{"compound": "KLiZnTe2", "space_group": "I-4m2", "system": "neutral Te-on-Zn antisite, 25-atom cell", "method": "DD-RSH-CAM", "theoretical largest eigenvalue gap in the neighborhood of the Fermi level [eV]": 1.862, "theoretical energy gap between occupied and unoccupied states [eV]": 1.862}